Simulation summary

formula	symmetry	case	theory	result	experiment
SrMn2P2	I4/mmm	-	r2SCAN linear response	θ_CW (linear response) -3392 K	-
ferrous fluoride	I41/amd	-	r2SCAN linear response	θ_CW (linear response) -352 K	FeF2 (phase not stated): Curie-Weiss temperature = -117 K (body-centred tetragonal magnetic ion lattice)
CsFeO3	P-1	transition: Curie	r2SCAN linear response	θ_CW (linear response) -357 K	-
Fe7As	Im-3m	transition: Curie	r2SCAN linear response	θ_CW (linear response) 2453 K; magnon bandwidth from linear-response theory 990 meV; linear-response spin-wave stiffness constant 449 meV Å²	-
CsCu2F7	P4/mmm	transition: Néel	PBE linear response	θ_CW (linear response) -652 K; magnon bandwidth from linear-response theory 462 meV; spin-wave velocity (linear response) 177.1 km s⁻¹	-
ferric selenide	C2/m	-	r2SCAN linear response	θ_CW (linear response) -3007 K	-
Co3F8	Cmmm	transition: Curie	PBE+U linear response	θ_CW (linear response) -169 K; magnon bandwidth from linear-response theory 61 meV; linear-response spin-wave stiffness constant 120 meV Å²	-
K12Fe24O41	P-3m1	transition: Curie	r2SCAN+U linear response	θ_CW (linear response) -860 K	-